DFT results

[r2SCAN+rVV10] YScAl2N4 [Pmmm] (remark: doubtful: the cell and its end members may not have kept one structure): formation energy referenced to the Pmmm phases of YSc3N4 and YAl3N4 = 164.6 meV atom⁻¹